Compound	Symmetry	Case	Functional	Result
BaMgAg2Nb2O8	P-3	-	SevenNet-0 (machine-learned potential)	bulk modulus 72 GPa
C4H9N5	C2/c	(001) plane strained biaxially by -1.5%	optB88-vdW	mean electron effective mass 5.59 electron masses
Sc2GeTe	P-3m1	-	DFT (r2SCAN)	formation energy -1.06 eV per atom
LiNaPb2Cl6	R3	-	SevenNet-l3i5 (machine-learned potential)	elastic constant C44 8.88 GPa; Poisson's ratio (Hill average) 0.321; longitudinal speed of sound in a polycrystal 2.716 km/s; transverse speed of sound in a polycrystal 1.395 km/s; elastic Debye temperature 153.1 K